Cd<sub>2</sub>ZnS<sub>2</sub>Se (Imm2), (010)-oriented surface, film thickness 8.3 Å; PBE; specific surface energy: 0.3 J m-2
GeSi5N8 (I-4); HSE06@PBE; calculated largest energy gap near the Fermi level: 5.064 eV; calculated electronic gap between occupied and empty levels: 5.064 eV
Hf<sub>2</sub>SSe<sub>2</sub>Te, Hf-site Nb (next to 2 S, 2 Se and 2 Te) in a sheet, 25% Nb-doped; PBEsol; density of states within about 0.4 eV of the Fermi energy: 0.353 states/eV per atom
Li<sub>4</sub>NaF<sub>5</sub> (I4/mmm), Li-site Cd (site 1 of 2), 1 out of 20; PBE+D3(BJ) (remark: doubtful: it includes the strain energy of another functional's geometry); substitution energy: 5.7 eV
HfZrTi2S8 (P2); PBE (remark: doubtful); total (electronic + ionic) dielectric constant: 57
HfZrS<sub>4</sub> (P2/m), 2D form, 1L; HSE06; E<sub>vac</sub> − E<sub>CBM</sub>: 5.0 eV
Y2ScGaN4 (R3m), (11-20) surface, 4.9 Å film; PBE (remark: doubtful: it includes the strain energy of another functional's geometry); specific surface energy: 2.1 J m-2
WMo (Cmmm), (010)-oriented surface, film thickness 6.7 Å; PBE; vacuum work function: 4.8 eV
MgCd<sub>2</sub>SeTe<sub>2</sub> (P3m1), (11-20)-oriented surface, film thickness 4.5 Å; PBEsol+D3 (remark: doubtful: it includes the strain energy of another functional's geometry); specific surface energy: 0.5 J m-2
MgAg<sub>2</sub>Al (Fm-3m), (110)-oriented surface, film thickness 4.6 Å; PBE+D3 (remark: doubtful: it includes the strain energy of another functional's geometry); specific surface energy: 1.1 J m-2
TiIrSi2 (Pmc21), (010) surface, 9.3 Å film; r²SCAN+rVV10 (remark: doubtful: it includes the strain energy of another functional's geometry); specific surface energy: 1.9 J m-2
Cs<sub>3</sub>Y<sub>3</sub>N<sub>2</sub> (P-62m), N-site C, 1 out of 6; PBE; cell parameter a: 7.061 Å; unit-cell parameter c: 7.429 Å; mean dopant-site bond length (CN = 3): 2.316 Å; atomic volume change ΔΩ/Ω<sub>0</sub>: 0.806 %
LiBiCl4 (C2/m), sheet, 1 layer; PBE+D3(BJ); E<sub>vac</sub> − E<sub>CBM</sub>: 4.5 eV
Al2AsSb (R3m), (11-20) surface, 8.5 Å film; HSE06@PBE; ionization potential: 5.4 eV
MoS2, sheet; r2SCAN; ionization potential: 6.1 eV
HfTi<sub>2</sub>VO<sub>8</sub> (P2); PBEsol; ρ<sub>calc</sub>: 5.324 g cm⁻³; average nearest-neighbor distance ⟨d<sub>NN</sub>⟩: 1.920 Å; cell parameter a: 5.376 Å; lattice constant b: 5.388 Å; unit-cell parameter c: 5.567 Å; cell angle beta (conventional cell): 118.8 deg
Hf<sub>6</sub>O (P-31c), O-site P, 1 out of 6; SevenNet-0 (machine-learned potential); substitution energy: 4.2 eV
2H-MoSe<sub>2</sub>; PBEsol0; calculated largest energy gap near the Fermi level: 1.920 eV; calculated electronic gap between occupied and empty levels: 1.920 eV [experiment: band gap 1.09 eV]
hexagonal La<sub>2</sub>O<sub>2</sub>S, (11-20)-oriented surface, film thickness 8.0 Å; PBEsol+D3; ionization potential: 4.0 eV
LaLuO3 (P3m1), (11-20) surface, 3.7 Å film; MACE-MPA-0 (machine-learned potential); specific surface energy: 1.0 J m-2
Li2Te, (111) film, about 11 Å thick, with In for the outermost Li; PW91+U; ionization potential: 4.5 eV
TaW, (100) film, about 11 Å thick, with Mo for the outermost Ta; PBE; density of states within about 0.2 eV of the Fermi energy: 1.235 states/eV per atom
Hf<sub>2</sub>SeTe<sub>3</sub> (P3m1), Te-site Bi (site 3 of 3), 1 out of 12; PBE (remark: doubtful: it includes the strain energy of another functional's geometry); substitution energy: 1.7 eV
SnGe<sub>2</sub>Si<sub>3</sub>N<sub>8</sub> (Pm); r2SCAN; calculated largest energy gap near the Fermi level: 3.032 eV; calculated electronic gap between occupied and empty levels: 3.032 eV